Computed values

When intermetallic La6RuRhIr2 (space group R3, rhombohedral) is calculated with r²SCAN, the free-carrier plasma frequency is 2.63 eV, the Fermi-surface rms average of vF is 3.92 ×10⁵ m/s, the λ × ρ0 is 29.7 ×10⁻¹⁶ Ω m², the lowest plasma frequency ωp is 2.49 eV, the maximum plasma energy ħω_p is 2.87 eV and the best-axis ρλ is 26.0 ×10⁻¹⁶ Ω m².